With ωB97M-V//PBE0-D3(BJ), we obtain for the gas-phase reaction In(vinyl)3 → InH(vinyl)2 + C2H2 (remark: not checked against measurements) a single-step enthalpy barrier at 298 K of 223.0 kJ mol⁻¹, a ΔG^‡ for one step at 298 K, 1 bar of 218 kJ mol⁻¹, a ΔG^‡ for one step at 500 K, 1 bar of 213 kJ mol⁻¹ and a ΔG^‡ for one step at 700 K, 1 bar of 207 kJ mol⁻¹.

Calculations on the reaction Al(acac)(CH3)* → Al(acac)* + CH3* on Mo(111) (acac: acetylacetonate) with rev-vdW-DF2 (remark: this method puts whole depositions too far uphill) yield a surface reaction energy ΔE, each adsorbate in its own cell of 0.13 eV.

Calculations on the elementary step SiHCl₂* → SiHCl* + Cl* at the Co/Si-terminated (100) surface of CoSi with harmonic transition-state theory on RPBE//rev-vdW-DF2 yield a 200 °C forward rate constant, log10(k/s⁻¹) of 10.7, a 300 °C forward rate constant, log10(k/s⁻¹) of 11.0, a 400 °C forward rate constant, log10(k/s⁻¹) of 11.3 and a 300 °C reverse rate constant per site at unit coverages, log10(k/s⁻¹) of 12.1.

Calculations on a free-standing (110) film of 8 cation layers cut from monoclinic (P21/c) HfO2 (with 5 H2O taken up on each face per 38 Å² cell) with one-shot HSE06 on r2SCAN+rVV10 orbitals and geometries (remark: not checked against measurements; some molecules are loosely bound and turn easily; sensitive to the arrangement of H; the k-mesh can miss a band edge) yield a mean IE of the two faces of 7.47 eV, an electron affinity averaged over both surfaces of 1.50 eV and a calculated band gap E_g (counting any surface states) of 5.98 eV.

Calculations on the reaction O-H* + (O)2Zr(NMe2)2* → (O)3Zr(NMe2)* + HNMe2 (later ligand exchange; following O-H* + Zr(NMe2)4 → O-Zr(NMe2)3* + HNMe2 and then O-H* + O-Zr(NMe2)3* → (O)2Zr(NMe2)2* + HNMe2; the grafted Zr is bonded to two O of the surface) on a-SiO₂ surface, OH coverage 4.1 nm⁻² (lateral cell area of 1.45 nm²) with rev-vdW-DF2//r2SCAN+rVV10 (remark: r2SCAN+rVV10 missed its lab check on barriers; may be largely strain; no saddle was found; one patch of a glass that a learned potential made) yield an overall kinetic barrier for reaction and desorption (largest cumulative climb between any state and a later one) of 0.96 eV.

With r2SCAN+rVV10, we obtain for an MFM capacitor at 0 V (ferroelectric: tetragonal P4mm BaTiO₃ (001), both electrodes: Pt (001)) (single-domain slab of 16 cation layers, bottom plane TiO₂, top plane BaO, fcc Pt constrained to the slab's in-plane lattice, abrupt contacts, initially downward polarization spontaneously reversed to upward) (remark: the same calculation in HSE06 missed its lab check) a Φ_n (P pointing away from the interface) of 0.42 eV, an electron Schottky barrier height with polarization pointing toward the interface of 1.07 eV, a Φ_p (P pointing away from the interface) of 1.82 eV and a p-type Schottky barrier with polarisation pointing towards the interface of 1.17 eV.

With DFT (r2SCAN), we obtain for Co diffusion via vacancies in WC in P6̄m2 (C-site species + V_C pair, chemical-potential range cut off by elemental precipitation or spontaneous vacancies, stability against other compounds not imposed) (remark: this method missed its lab check; diffusion in real samples may be far faster) a diffusion activation energy at the equilibrium vacancy concentration under W-rich conditions of 4.74 eV and a diffusion activation energy at the equilibrium vacancy concentration under C-rich conditions of 5.20 eV.

With r2SCAN+rVV10, we obtain for wurtzite GaN with Y on 8.33% of the cation sites ((0001) film at -1% biaxial strain, one quasi-random Ga44Y4N48 cell, uniform polarization reversal through the layered hexagonal structure) a half of the polarisation reversal 2P_s along the c-axis of 131.6 μC/cm2, a mean anion shift relative to the cation sublattice of 1.298 Å and a path-averaged dynamical charge of the anion of -2.94 e.

Calculations on an O atom (bonded to 2 Ga and 1 Zn; to 1 In, 2 Ga and 1 Zn without the defect; 2.47 Å from the defect) at an O vacancy (charge +2; the missing O was bonded to 2 Ga and 1 Zn; nearest metals Ga at 2.3 Å, Zn at 2.4 Å, Ga at 2.4 Å, Ga at 3.1 Å and In at 3.5 Å) in amorphous form of InGaZnO₄ with LAK on r2SCAN geometries (remark: such values missed their lab check; a learned potential made the glass) yield a ¹⁷O quadrupole coupling constant (C_Q) of 3.84 MHz.

Calculations on the surface reaction C₂H₅* → C₂H₄* + H* on the Si-terminated IrSi(011) surface (axes b < a < c) with rev-vdW-DF2 (remark: not checked against measurements) yield a surface reaction energy ΔE, each adsorbate in its own cell of 0.46 eV.

Calculations on the V + Hg system (two neutral atoms in free space) (lowest-lying state found, unrestricted orbitals) with scalar-relativistic r2SCAN yield a N↑ − N↓ at 2.2 Å separation of 5, a N↑ − N↓ at 2.4 Å separation of 5 and a N↑ − N↓ at 2.6 Å separation of 5.

With CCSD(T)//ωB97X-D3(BJ), we obtain for gas-phase NbO(OH)₃ fragmentation yielding NbO(OH)₂ and OH (remark: not checked against measurements) a BDE at 0 K of 5.12 eV.